Simulation summary

α-gallia [R$\bar{3}$c], P substitutional on O, charge +5, P relaxed off the site, like an interstitial beside a vacancy, no free-carrier scattering, averaged over directions / r²SCAN + T-matrix and Boltzmann transport (remark: this method missed its lab check on dopants that give free carriers; the defect's scattering is probably a little low) / threshold defect concentration (lowering the lattice thermal conductivity at 300 K by 10%) 1.3e+19 cm⁻³ / threshold defect concentration (lowering the lattice thermal conductivity at 300 K by 50%) 2e+20 cm⁻³
single Co adatom at an A step (with a square microfacet) of Ru(0001) / transition-state theory on r²SCAN+rVV10 with PBEsol's prefactor (remark: this method missed its lab check on barriers; the slab's magnetism may be an artefact) / rate per path of hopping on the terrace (25 °C) 2.6e+09 s⁻¹ / rate per path of hopping on the terrace (100 °C) 1.1e+10 s⁻¹ / rate per path of hopping on the terrace (250 °C) 5.7e+10 s⁻¹ / rate per path of hopping on the terrace (400 °C) 1.4e+11 s⁻¹
non-crystalline Ga-Zn oxide of metal composition Ga:Zn = 1:1, O atom (bonded to 2 Ga and 1 Zn; 3.13 Å from the defect) at interstitial H (charge +1; as a hydroxyl; nearest metals Ga at 2.4 Å, Zn at 2.5 Å, Ga at 2.6 Å, Zn at 3.1 Å and Zn at 3.1 Å) / LAK on r²SCAN geometries (remark: such values missed their lab check; a learned potential made the glass; includes a lasting rearrangement of the glass) / quadrupole coupling C_Q of ¹⁷O 4.75 MHz
boron nitride (BN) [F$\bar{4}$3m], substitutional V on the B site at a perfect screw dislocation, Burgers vector 1/2⟨110⟩, line along ⟨110⟩, lowest core structure found, one defect per 10.2 Å of line / r2SCAN / distance from V to its nearest atom (in the bulk, charge 0) 1.82 Å / Löwdin charge of V (in the bulk, charge 0) 1.09 e / Hirshfeld moment of V (in the bulk, charge 0) 1.65 μB / relaxation volume (in the bulk, charge 0) 11.0 Å³
monoclinic hafnium dioxide [P2$_1$/c], Ca–Sn defect pair (Ca$_{\mathrm{Hf}}$–Sn$_{\mathrm{Hf}}$), charge -2 / r2SCAN (remark: such values missed their lab check, which had only other elements) / initial-state Hf 4f binding-energy shift from the perfect crystal (one atom 2.8 Å from the defect's centre) -0.70 eV / initial-state Hf 4f binding-energy shift from the perfect crystal (one atom 3.1 Å from the defect's centre) -0.42 eV
Ta adatom on Ir(110) / PBEsol (remark: the same calculation in r2SCAN+rVV10 missed its lab check on metal adatoms) / adsorption energy from the free atom (negative if bound) -9.884 eV
surface reaction Al(CH$_3$)$_3$(ads) → Al(CH$_3$)$_2$(ads) + CH$_3$(ads) on Al/Sc-terminated Al$_3$Sc(111) with preadsorbed Sc at a coverage of 10.3 nm⁻², 1.16 nm² cell / optB88-vdW//rev-vdW-DF2 (remark: this method puts whole depositions too far uphill; the surface itself rearranges; the program warned about an electronic state) / reaction energy (each species adsorbed separately) -0.15 eV
low-cristobalite SiO$_2$(101) (single-silanol coverage: 4.9 nm⁻²), band of the O-H stretch of OH bonded to Si (one mode per cell) at the reacting site after the step O-H* + Hf(OiPr)4 → O-Hf(OiPr)3* + iPrOH, 1.6 nm² cell / rev-vdW-DF2 (remark: the product may have lower forms) / mean length of the stretching bonds 0.973 Å
C [Fd-3m], S on C's site, charge +1, spin 1/2, about C3v symmetry, nucleus: C with 3 C at 1.52 to 1.53 Å and 1 S at 1.82 Å, 1.82 Å from the atom with the most spin / r²SCAN on HSE06 geometries / net spin on the atom (in its Voronoi cell) 0.142 electrons
amorphous oxide with a metal composition of In:Ga:Zn = 5:1:3, Ga atom (bonded to 4 O; 3.93 Å from the defect) at interstitial H (charge -1; as H on metal; nearest metals Zn at 1.7 Å, In at 1.9 Å, Zn at 2.5 Å, Ga at 2.9 Å and In at 3.2 Å) / HSE06 on r²SCAN geometries (remark: such values missed their lab check; a learned potential made the glass; usually not the lowest form at this charge) / quadrupole coupling C_Q of ⁷¹Ga 21.6 MHz
SiH$_2$I$_2$* → SiH$_2$I* + I* on Si-terminated RhSi(011) (MnP type, b < a < c) with 10.1 F nm⁻² preadsorbed, 1.58 nm² cell / r²SCAN+rVV10//rev-vdW-DF2 (remark: the same calculation in rev-vdW-DF2 missed its lab check on clean surfaces' barriers; the layer has a lower arrangement that the search missed; the barrier may be too high, as the path starts above the reactants' lowest state; the surface itself rearranges; counts from the reactant's rearranged layer; the top may be too high, as its layer is in a higher form than the reactant's; may include a further rebuilding of the surface; the clean surface's value is doubtful) / energy of the transition state less that on the clean surface, both relative to the gas 2.22 eV
a shorted capacitor of tetragonal (P4mm) PbTiO3 (001) on SrO-ended SrRuO3(001) and under Ir(001), 17 cation planes thick, ending in TiO2, cubic perovskite SrRuO3 and fcc Ir strained to fit the film, abrupt single-domain model, polarized away from the top interface, reached by spontaneous reversal from the opposite polarity / RPBE on r²SCAN+rVV10 geometries (remark: the same calculation in HSE06 missed its lab check; carriers spilled into the film in r2SCAN+rVV10, so barriers and fields reflect a pinned band edge, not the interface) / electron barrier (interface that the polarization points away from) 0.40 eV / electron barrier (interface that the polarization points toward) -0.27 eV / hole barrier (interface that the polarization points away from) 1.33 eV / hole barrier (interface that the polarization points toward) 2.00 eV
amorphous Ga-Zn oxide (Ga:Zn = 1:5), Zn atom (bonded to 5 O; 2.89 Å from the defect) at interstitial H (charge -1; as H on metal; nearest metals Zn at 1.6 Å, Zn at 1.7 Å, Zn at 2.7 Å, Zn at 2.9 Å and Zn at 3.0 Å) / HSE06 on r²SCAN geometries (remark: such values missed their lab check; a learned potential made the glass; usually not the lowest form at this charge; includes a lasting rearrangement of the glass; the sign means little, as η is near 1) / quadrupole coupling C_Q of ⁶⁷Zn -7.4 MHz
zinc-blende gallium monoarsenide [F$\bar{4}$3m], Si–vacancy defect pair (Si$_{\mathrm{As}}$–v$_{\mathrm{As}}$), in its lowest form at each charge / HSE06 / transition level above valence band (+2/0) 0.33 eV / pressure coefficient of the transition level's height above the valence band (+2/0) -97 meV/GPa / pressure coefficient of the transition level's depth below the conduction band (+2/0) 214 meV/GPa
gaseous Hf(CF3)(NMe2)3⁻, doublet, anion of: tris(dimethylamido)(trifluoromethyl)hafnium / ωB97X-D3(BJ) (remark: the ion is at best metastable) / zero-point energy 6.939 eV
Si diffusion into the Rh(111) surface, 1.8 Si atoms/nm², from its most stable site on the surface to that 2.15 to 4.3 Å deep / r²SCAN+rVV10 on rescaled rev-vdW-DF2 geometries (remark: not checked against measurements; the slab may have a lower magnetic state; the saddle leads to a state with a displaced host atom) / overall barrier (without zero-point energy) 3.21 eV